| crystal | functional | shortest nearest-neighbor distance across the interface [Å] | potential step due to the interface dipole [eV] |
|---|---|---|---|
| terbium monotelluride (100) (Fm3̄m)/K₂MgH₄(001) (I4/mmm) interface | r2SCAN+rVV10 | 2.19 | 2.41 |
| Ti₅Se₄(100) (I4/m)/VFeSb(110) (F4̄3m) interface | r2SCAN+rVV10 | 2.32 | -0.71 |